{"formula": "CaCu5Al2", "sg": "#71", "xc": "r²SCAN", "Cu 3d PDOS per atom integrated over occupied states": 9.8, "normalized first moment of the occupied Cu 3d projected density of states about EF [eV]": -3.25, "Al 3p PDOS per atom integrated over occupied states": 2.7, "normalized first moment of the occupied Al 3p projected density of states about EF [eV]": -2.88}
{"formula": "HfFe6Sn6", "sg": "#191", "xc": "r²SCAN", "Sn 5p PDOS per atom integrated over occupied states": 2.9, "normalized first moment of the occupied Sn 5p projected density of states about EF [eV]": -3.84}
{"formula": "Ba2MgIn3Al4", "sg": "#115", "xc": "r²SCAN", "Al 3p PDOS per atom integrated over occupied states": 2.4, "normalized first moment of the occupied Al 3p projected density of states about EF [eV]": -2.59}
{"formula": "Sc2Cr4Ga3C3", "sg": "#15", "xc": "r²SCAN", "Sc 3d PDOS per atom integrated over occupied states": 1.8, "normalized first moment of the occupied Sc 3d projected density of states about EF [eV]": -2.61, "Cr 3d PDOS per atom integrated over occupied states": 5.0, "normalized first moment of the occupied Cr 3d projected density of states about EF [eV]": -2.44, "Ga 4s PDOS per atom integrated over occupied states": 1.0, "normalized first moment of the occupied Ga 4s projected density of states about EF [eV]": -7.10}
{"formula": "EuCu2Ga3", "sg": "P6/mmm", "xc": "r²SCAN", "Ga 4s PDOS per atom integrated over occupied states": 1.0, "normalized first moment of the occupied Ga 4s projected density of states about EF [eV]": -6.94, "Ga 4p PDOS per atom integrated over occupied states": 2.4, "normalized first moment of the occupied Ga 4p projected density of states about EF [eV]": -3.52}
{"formula": "Cr3RuRh2", "sg": "#123", "xc": "r²SCAN", "Cr 3d PDOS per atom integrated over occupied states": 4.9, "normalized first moment of the occupied Cr 3d projected density of states about EF [eV]": -1.99, "Ru 4d PDOS per atom integrated over occupied states": 7.3, "normalized first moment of the occupied Ru 4d projected density of states about EF [eV]": -2.63, "Rh 4d PDOS per atom integrated over occupied states": 8.3, "normalized first moment of the occupied Rh 4d projected density of states about EF [eV]": -2.86}
{"formula": "Sr3NiInO6", "sg": "#15", "xc": "r2SCAN+U", "O 2p PDOS per atom integrated over occupied states": 5.2, "normalized first moment of the occupied O 2p projected density of states about the VBM [eV]": -2.26}
{"formula": "Ti2AuIn", "sg": "#59", "xc": "r²SCAN", "In 5p PDOS per atom integrated over occupied states": 2.8, "normalized first moment of the occupied In 5p projected density of states about EF [eV]": -2.98}
{"formula": "MgSbAsO6", "sg": "#163", "xc": "r²SCAN", "Sb 5s PDOS per atom integrated over occupied states": 0.7, "normalized first moment of the occupied Sb 5s projected density of states about the VBM [eV]": -7.87, "Sb 5p PDOS per atom integrated over occupied states": 1.1, "normalized first moment of the occupied Sb 5p projected density of states about the VBM [eV]": -4.52, "As 4s PDOS per atom integrated over occupied states": 0.7, "normalized first moment of the occupied As 4s projected density of states about the VBM [eV]": -9.35}
{"formula": "C13H7Cl2F4Hg2NO2", "sg": "#4", "xc": "r2SCAN+rVV10", "C 2p PDOS per atom integrated over occupied states": 2.7, "normalized first moment of the occupied C 2p projected density of states about the VBM [eV]": -4.57, "O 2p PDOS per atom integrated over occupied states": 4.4, "normalized first moment of the occupied O 2p projected density of states about the VBM [eV]": -3.33, "Cl 3p PDOS per atom integrated over occupied states": 5.6, "normalized first moment of the occupied Cl 3p projected density of states about the VBM [eV]": -1.76}
{"formula": "BiAlO3", "sg": "I4/mcm", "xc": "r²SCAN", "O 2p PDOS per atom integrated over occupied states": 5.1, "normalized first moment of the occupied O 2p projected density of states about the VBM [eV]": -2.71}
{"formula": "TlPrMo2O8", "sg": "#126", "xc": "r²SCAN", "Mo 4d PDOS per atom integrated over occupied states": 3.4, "normalized first moment of the occupied Mo 4d projected density of states about the VBM [eV]": -3.79, "O 2p PDOS per atom integrated over occupied states": 4.7, "normalized first moment of the occupied O 2p projected density of states about the VBM [eV]": -2.08}